First-principles data

ScCoPdSn (F-43m) / DFT-r2SCAN / color coordinate L*: 74 / redness (a*): -5 / b*: 5 / C*: 7
Hf6MnZn5 (No. 71) / DFT-r2SCAN / real dielectric function ε1(633 nm): 6.7 / imaginary part of the dielectric function at 633 nm: 27
Tm2Au2In (P4/mbm) / DFT-r2SCAN / occupation n_5p per In atom: 2.4 / EF-referenced center of mass of the occupied In 5p partial DOS: -2.48 eV
Rb2MgGeCl6 (No. 225) / DFT-HSE06 / calculated direct band gap: 4.39 eV / calculated Eg^SOC: 4.00 eV